{"formula": "wurtzite GaN", "sg": "P63mc", "case": "interstitial N, charge 0, spin 1/2, about Cs symmetry, nucleus: Ga with 4 N at 1.88 to 1.94 Å, 1.88 Å from the atom with the most spin", "xc": "DD-PBE0 on HSE06 geometries", "nuclear quadrupole coupling constant (NQCC) of gallium-69 [MHz]": 20.7, "Voronoi atomic spin population ρ [electrons]": -0.003}